First-principles data

Q: What does PBEsol, from the optical spectrum give for AlCrZr12N16 (P4/mmm) (wavelength: 555, thickness: 200)?
A: The plasma energy of the free electrons is 4.03 eV.